monoclinic Na4GaCl5 [C2/m], -1% isotropic strain within the (001) plane by r²SCAN => direction-averaged hole mass mh (harmonic mean) 2.184 m_0, strain energy 1.013 meV per atom, mean biaxial stress (tension positive) -0.499 GPa
orthorhombic MgHgZn2Te4 [Ama2] by DFT-LDA => direction-averaged hole mass mh (harmonic mean) 0.143 m_0
monoclinic In2Ga2GeO8 [C2/m], -3% isotropic strain within the (001) plane by r²SCAN (remark: doubtful) => direction-averaged hole mass mh (harmonic mean) 4.638 m_0
monoclinic MoSeTe [Cm], -1% isotropic strain within the (100) plane by r2SCAN+rVV10 (remark: doubtful) => direction-averaged hole mass mh (harmonic mean) 1.377 m_0
orthorhombic V2O5 (vanadium(V) oxide) [Pbam], shear strain of +4.5% between the [010] and [001] directions by r²SCAN (remark: doubtful) => direction-averaged hole mass mh (harmonic mean) 2.318 m_0
orthorhombic HfSn2SiO8 [Pmmn] by r2SCAN-L => direction-averaged hole mass mh (harmonic mean) 1.771 m_0
monoclinic SnSi4O9 [C2], external pressure of 6 GPa by r²SCAN (remark: doubtful) => direction-averaged hole mass mh (harmonic mean) 2.546 m_0
trigonal CaPbSeO6 [P312] by r²SCAN (remark: doubtful) => direction-averaged hole mass mh (harmonic mean) 4.553 m_0
BSb [P42/mnm], +1.2% shear strain between [110] and [001] by TASK => direction-averaged hole mass mh (harmonic mean) 0.236 m_0
monoclinic Cd4GeSiO8 [P2/m], +2.4% isotropic strain within the (010) plane by GLLB-SC => direction-averaged hole mass mh (harmonic mean) 1.839 m_0
C4H4TlI3N2 [P-1], -0.75% uniaxial strain along [010] by rVV10 (remark: doubtful) => direction-averaged hole mass mh (harmonic mean) 3.188 m_0
orthorhombic C4H16Cl6N2Pt [Immm], -2.4% strain along [100], no Poisson relaxation by HSE06+D3(BJ) (remark: doubtful) => direction-averaged hole mass mh (harmonic mean) 5.499 m_0
In2Al3N5 [C2/m] by GLLB-SC => direction-averaged hole mass mh (harmonic mean) 0.677 m_0
GeH3BCl5NSi [P21/m], at 1 GPa by rVV10 => direction-averaged hole mass mh (harmonic mean) 2.137 m_0
C6H4ClNO [P21] by r2SCAN+D3(BJ) (remark: doubtful) => direction-averaged hole mass mh (harmonic mean) 3.184 m_0
orthorhombic Au4CdHgBr8 [Amm2] by optB88-vdW (remark: doubtful: it relaxed to a cell whose proportions differ from the given one's by over 8%) => direction-averaged hole mass mh (harmonic mean) 1.740 m_0
α-boron [R-3m], +2.4% isotropic strain within the (11-20) plane by DFT-LDA => direction-averaged hole mass mh (harmonic mean) 0.309 m_0; vs lab value: unstrained B (β-rhombohedral, R-3m): hole mass = 1.8 m_e
tetragonal YTaN2O [P4mm], external pressure of 10 GPa by r²SCAN => direction-averaged hole mass mh (harmonic mean) 0.441 m_0, arithmetic mean of the Voigt and Reuss shear moduli 73.34 GPa, Young's modulus (Voigt–Reuss–Hill average) 196.3 GPa, elastic constant C11 352.8 GPa, elastic constant C12 159.8 GPa
rhombohedral ZnHg3STe3 [R3m] by MVS => direction-averaged hole mass mh (harmonic mean) 0.212 m_0
trigonal Ag2ReF6 [P-3m1] by OFR2 => direction-averaged hole mass mh (harmonic mean) 5.163 m_0, highest spin moment of any atom 2.488 Bohr magnetons
orthorhombic NaHCl2 [Pnnm] by vdW-DF-cx (remark: doubtful) => direction-averaged hole mass mh (harmonic mean) 1.374 m_0
tetragonal MgSn5O6 [P4mm], -1% isotropic strain within the (001) plane by rev-vdW-DF2 => direction-averaged hole mass mh (harmonic mean) 1.206 m_0, strain energy 2.064 meV per atom, mean biaxial stress (tension positive) -1.728 GPa
monoclinic CaGa4O7 [C2/c], +0.5% uniaxial strain parallel to [010] by r²SCAN (remark: doubtful) => direction-averaged hole mass mh (harmonic mean) 1.823 m_0
YSc2AlN4 [C2/m], +2% biaxial strain in the (010) plane by SCAN => direction-averaged hole mass mh (harmonic mean) 0.416 m_0